First-principles data

When the reaction [C4H10O3P]* + Mo(cht)(CO)3 → [C4H10O3P]Mo(cht)(CO)2* + CO (Mo(cht)(CO)3 = tricarbonyl(cycloheptatriene)molybdenum) at a full inhibitor layer of butylphosphonic acid (bound by BuPO3H2 + OH* → PC4H10O3* + H2O; 3.4 per nm²) on OH-terminated amorphous SiO2 (4.1 OH nm⁻²) (1.45 nm² periodic slab, gas held at 10 Pa) is calculated with transition-state theory on optB88-vdW//r²SCAN+rVV10 (remark: not checked against measurements; one patch of a glass that a learned potential made; the separated products may be too high; the slab has a lower form; with estimated vibrations), the Arrhenius desorption energy E_des of the gaseous product, T = 250 °C is 0.76 eV and the log10 of the rate coefficient for desorption of the gaseous product in s⁻¹ at 250 °C is 7.8.